1. Sc6Se5 (space group C2/m): r²SCAN net magnetic moment μ 0.00 μB per atom
2. CuPt-ordered Ga2AsP: r²SCAN high-frequency dielectric constant ε∞ (r2SCAN) 10.33
3. KSr2Si4O10F (space group P-1): r²SCAN net magnetic moment μ 0.00 μB per atom
4. Ba24CuSn7O40 (space group I-4): r²SCAN modulus of rigidity 26 GPa, E-modulus 66 GPa
5. NbMgN2 (space group P63/mmc): r²SCAN net magnetic moment μ 0.00 μB per atom
6. Ni5La9O19 (space group Fmm2): r²SCAN elongation of the equilibrium morphology 1.11, ⟨γ⟩_Wulff 1.056 J/m²
7. Cr12MnBa17S36 (space group P1): HSE (remark: the magnetic order is undecided) net magnetic moment μ 0.02 μB per atom
8. IrSr2Si (space group R3m): r²SCAN theoretical density 5.23 g cm⁻³, decomposition energy (negative if stable) 3 meV atom⁻¹, DOS at EF 0.80 per eV per atom